{"compound": "Tl2TcI2Br4", "space_group": "C2/m, #12", "method": "r²SCAN+rVV10", "minimum Tc–Br interatomic distance [Å]": 2.51, "minimum Tc–I interatomic distance [Å]": 2.74, "minimum Tl–Br interatomic distance [Å]": 3.44}
{"compound": "Cs2BaCaBr6", "space_group": "Pmmn", "method": "r²SCAN+rVV10", "minimum Ca–Br interatomic distance [Å]": 2.83, "minimum Ba–Br interatomic distance [Å]": 3.11, "minimum Cs–Br interatomic distance [Å]": 3.74}
{"compound": "CeTm4N5", "space_group": "I4/m", "method": "DFT-r2SCAN", "minimum Tm–N interatomic distance [Å]": 2.38, "minimum Ce–N interatomic distance [Å]": 2.42}
{"compound": "Co3OF5", "space_group": "Amm2", "method": "r²SCAN+U", "minimum Co–O interatomic distance [Å]": 1.74, "minimum Co–F interatomic distance [Å]": 1.97}
{"compound": "K2TiOSe2", "space_group": "C2/m, #12", "method": "r²SCAN+rVV10", "minimum Ti–O interatomic distance [Å]": 1.85, "minimum Ti–Se interatomic distance [Å]": 2.35, "minimum K–Se interatomic distance [Å]": 3.21}
{"compound": "C6H8FeN8O2S2", "space_group": "C2/c, #15", "method": "r²SCAN+rVV10", "minimum O–H interatomic distance [Å]": 0.97, "minimum C–H interatomic distance [Å]": 1.08, "minimum C–N interatomic distance [Å]": 1.18, "minimum C–S interatomic distance [Å]": 1.62, "minimum Fe–N interatomic distance [Å]": 2.04}
{"compound": "Cu6AuGe2", "space_group": "P-62m, #189", "method": "DFT-r2SCAN", "minimum Cu–Ge interatomic distance [Å]": 2.44, "Cu–Cu nearest-neighbor distance [Å]": 2.62, "minimum Cu–Au interatomic distance [Å]": 2.64}
{"compound": "Rh2AuIn", "space_group": "Fm-3m", "method": "DFT-r2SCAN", "minimum Rh–Au interatomic distance [Å]": 2.76, "minimum Rh–In interatomic distance [Å]": 2.76}